r²SCAN+rVV10 run on film of antiperovskite K3OI(110) on rhombohedral RbIO3(11-20) finished: work of separation = 0.26 J/m², shortest distance across = 2.67 Å, interface dipole = -1.58 eV
r²SCAN+rVV10 run on Cmcm TiSi2(021) on P6/mmm TaB2(10-11) finished: work of separation = 2.35 J/m², shortest distance across = 1.98 Å, contact potential = 0.34 eV
r²SCAN+rVV10 run on film of hexagonal BeO(10-10) on fcc Pt(100) (remark: this method missed its lab check) finished: static permittivity of the film's bulk crystal along the normal = 6.71, electronic permittivity of the film's bulk crystal along the normal = 2.95
r²SCAN+rVV10 with HSE06 band edges run on tetragonal Sr4P2O(001) with a cubic TiC(100) overlayer (remark: this method failed a lab check: a barrier's change between two metals on one substrate) finished: electron barrier = 1.37 eV, hole barrier = 0.53 eV
r²SCAN+rVV10 run on film of cubic HfO2(110) (distorted by relaxation) on tetragonal MoO2(100) (remark: this method missed its lab check) finished: electronic permittivity of the film along the normal = 4.93
r²SCAN with HSE06 band edges run on Zr2Si/c-BN(110) interface (remark: this method failed its lab check) finished: electron barrier = 3.50 eV, hole barrier = 2.29 eV
r²SCAN+rVV10 with HSE06 band edges run on Pm-3m MgPd(110) on Pbca PdS2(001) (remark: this method failed a lab check: a barrier's change between two metals on one substrate) finished: electron barrier = 0.28 eV, hole barrier = 0.63 eV
r²SCAN+rVV10 run on Re(0001)/δ-MoN-type MoN(10−10) finished: work of separation = 3.77 J/m², work of adhesion (at most twice the metal's surface energy) = 3.77 J/m², contact angle = 80 degrees, spacing = 1.63 Å
r²SCAN+rVV10 with HSE06 band edges run on monoclinic Al2O3(100) with a cubic RbF(100) overlayer finished: valence offset (film less substrate) = -2.26 eV, conduction offset (film less substrate) = -1.16 eV
r²SCAN+rVV10 with HSE06 band edges run on P21/c Ba3As14(010) on P-4m2 InGaAs2(112) [zincblende (110)] finished: valence offset (film less substrate) = -0.94 eV, conduction offset (film less substrate) = 0.26 eV
r²SCAN+rVV10 with HSE06 band edges run on orthorhombic BaGeO3(001) with a tetragonal MnIr(101) overlayer (remark: this method failed a lab check: a barrier's change between two metals on one substrate) finished: electron barrier = 0.34 eV, hole barrier = 5.16 eV
r²SCAN+rVV10 run on film of orthorhombic PtSi(011) on orthorhombic PtF4(110) finished: shortest distance across = 1.57 Å, interface dipole = -3.01 eV
r²SCAN+rVV10 run on film of orthorhombic Si2N2O(110) on orthorhombic NiSi(001) (remark: this method missed its lab check) finished: static permittivity of the film along the normal = 5.93
HSE06 + spin-orbit coupling run on junction between GaAs and Al0.5625Ga0.4375As0.9375Sb0.0625, (001) orientation, at the in-plane lattice constant of GaAs finished: electron barrier from the first layer into the second = 0.296 eV, hole barrier from the first layer into the second = 0.184 eV, theoretical first layer's gap = 1.304 eV, theoretical second layer's gap = 1.784 eV
r²SCAN+rVV10 run on Tl(0001)/Ti-terminated tetragonal perovskite-type PbTiO3(100) finished: spacing = 2.71 Å
r²SCAN+rVV10 with HSE06 band edges run on cubic BaSnO3(110) with an orthorhombic Ag2SO4(011) overlayer finished: valence offset (film less substrate) = 0.18 eV, conduction offset (film less substrate) = 0.76 eV
r²SCAN+rVV10 run on film of tetragonal AlInP2(100) [zincblende (110)] on tetragonal Si3Ge(112) [diamond structure (110)], fit 2 finished: work of separation = 2.64 J/m², shortest distance across = 2.27 Å, interface dipole = -0.27 eV
r²SCAN+rVV10 run on Pm-3n Mo3Ga(110) on R-3m KLuS2(10-14) finished: shortest distance across = 2.38 Å, interface dipole = 1.07 eV
r²SCAN+rVV10 run on Cmcm FeAl6(001) on R-3m GeSb2Te4(0001) finished: shortest distance across = 2.62 Å, interface dipole = -0.34 eV
r²SCAN+rVV10 with HSE06 band edges run on orthorhombic Ag2GeO3(010) with a monoclinic TaSb2(10-1) overlayer (remark: this method failed a lab check: a barrier's change between two metals on one substrate) finished: electron barrier = 0.06 eV, hole barrier = 1.18 eV
r²SCAN+rVV10 run on film of tetragonal Ga2AsP(112) [zincblende (110)] on hexagonal WS2(0001) finished: work of separation = 0.25 J/m², shortest distance across = 3.33 Å, interface dipole = -0.02 eV
r2SCAN run on crystalline Ti on amorphous HfSiO4 with 7 O/nm² between them (remark: a learned potential made the glass; this method failed its lab check) finished: effective work function = 4.211 eV
r²SCAN+rVV10 run on P63/mmc Zr3Al3C5(0001) on Pbcn CaNb2O6(100) (remark: this method failed a lab check: work of separation) finished: work of separation = 1.96 J/m²
r²SCAN with hybrid band edges run on amorphous Sr0.8In0.2O1.1 on 4H-SiC (remark: a learned potential made the glass; this method failed a lab check: barrier for electrons) finished: electron barrier = -1.054 eV